Mg3GeC2N6 [C2/m, monoclinic] was studied in TPSS (remark: doubtful: it includes the strain energy of another functional's geometry), where its energy of mixing from MgCN2 and MgGeN2 in the R-3m structure equals 195.0 meV/atom.

Within WC, Mg3Ge2CN6 [C2/m, monoclinic] (remark: doubtful: it includes the strain energy of another functional's geometry) is found to have an energy of mixing from MgCN2 and MgGeN2 in the R-3m structure of 396.7 meV/atom.